DFT results

[r2SCAN+rVV10] trigonal Bi2Hg in P-3m1: phonon contribution to the Helmholtz free energy (T = 50 K) = 8 meV/atom, phonon contribution to the Helmholtz free energy (T = 100 K) = -5 meV/atom, phonon contribution to the Helmholtz free energy (T = 200 K) = -48 meV/atom, phonon contribution to the Helmholtz free energy (T = 298 K) = -103 meV/atom, phonon contribution to the Helmholtz free energy (T = 600 K) = -316 meV/atom, phonon contribution to the Helmholtz free energy (T = 1000 K) = -659 meV/atom
[r2SCAN+U] TlCrP2O7 in P21/c, at 300 K: lattice thermal conductivity along the a axis within a single 100 nm grain = 1.2 W/m-K, lattice thermal conductivity along the b axis within a single 100 nm grain = 1.2 W/m-K, grain-interior phonon thermal conductivity parallel to c at 100 nm grain size = 1.5 W/m-K